Simulation summary

Formula & Symmetry & Method & Remark & Heat of formation [eV/atom] \\
\hline
monoclinic GaAl$_2$Li$_3$O$_6$ & C2/m & r²SCAN+D3(BJ)-ATM & - & -2.7 \\
monoclinic NiPdSi$_2$ & P2$_1$/m & DFT-LDA & doubtful: it includes the strain energy of another functional's geometry & -0.6 \\